First-principles data

## Si(100)-(2×1)-H phase with all dimers doubly occupied as H–Si–Si–H, band of the bend of SiH bonded to three Si (4 modes per cell) at the reacting site before the step Si-H* + HfI4 → Si-HfI3* + HI, 1.2 nm² cell
rev-vdW-DF2 results
intensity-weighted average harmonic wavenumber: 592 cm⁻¹